Computed values

Ta_W substitutional defect in amorphous Ni55W45 (averaged over sites) was studied in PBEsol on r2SCAN geometries (remark: the same calculation in r2SCAN missed its lab check; a learned potential made the glass; only 1 site gave a value; sites were chosen for an easy hop of the host's atom), where its activation energy of the vacancy hop relative to W's own (barrier difference less binding) equals -0.37 eV.

A Ca dopant on a Hf site adjacent to a Nb dopant on a Hf site in monoclinic HfO2 (charge -2, spin 1/2, about C1 symmetry, nucleus: Nb with 7 O at 1.95 to 2.27 Å, part of the defect and with the most spin) was studied in r2SCAN on HSE06 geometries, where its net spin on the atom (in its Voronoi cell) equals 0.730 electrons.